{"compound": "Sb on GaSb(001)", "method": "DFT (r2SCAN)", "interface energy [J/m²]": 0.51}
{"compound": "Cr/AlGaN2(0001) Schottky contact", "method": "DFT (r2SCAN)", "interface energy [J/m²]": 1.71}
{"compound": "TaV2/α-Ga2O3(0001) Schottky contact", "method": "DFT (r2SCAN)", "interface energy [J/m²]": -2.38}
{"compound": "HfW2/Si(110) Schottky contact", "method": "DFT (r2SCAN)", "interface energy [J/m²]": 0.20}
{"compound": "ScNi/BeTe(001) Schottky contact", "method": "DFT (r2SCAN)", "interface energy [J/m²]": -0.09}
{"compound": "Ti5Si3 on c-BN(001)", "method": "DFT (r2SCAN)", "interface energy [J/m²]": 3.64}
{"compound": "Zr3In/6H-SiC(000-1) Schottky contact", "method": "DFT (r2SCAN)", "interface energy [J/m²]": 0.41}
{"compound": "LaIr2/AlP(001) Schottky contact", "method": "DFT (r2SCAN)", "interface energy [J/m²]": 0.40}